compound & symmetry & system & functional & computed band-gap energy [eV] & measured \\
\hline
AgInSTe & R3m, no. 160 & - & HSE & 0.0 & - \\
AlSe & I4/mmm, no. 139 & - & PBE0 & 1.4 & - \\
ordered Zr$_{0.5}$Ti$_{0.5}$S$_2$ & C2/m, no. 12 & - & rVV10 & 0.3 & - \\
La$_2$VWN$_4$ & Pmma, no. 51 & m/n superlattice, m = 2, n = 2 & HISS & 0.0 & - \\
Hf$_4$MnFeIr$_2$ & P4/mmm, no. 123 & m/n superlattice, m = 1, n = 1 & SCAN+rVV10 & 0.0 & - \\
CaRhSiN & P4/nmm & - & DFT-LDA & 0.0 & - \\
Co2CuPtNi2Si6 & Pm & 1 + 1 superlattice & GGA-PBEsol & 0.0 & - \\
3R-WS$_2$ & - & - & HSE06+D3(BJ) & 1.3 & optical gap = 2.07 eV (3R) \\
HfZrNb4N2 & P4mm & 1 + 1 superlattice & GGA-PBEsol & 0.0 & - \\
MgTiO$_3$ & Cmcm, no. 63 & - & AM05 & 2.0 & MgTiO3 (geikielite, R-3): band gap = 3.7 eV \\
InGa3P2As2 & P-4m2 & - & r²SCAN & 1.1 & - \\
cubic perovskite CaNbO$_3$ & - & - & HSE & 0.0 & - \\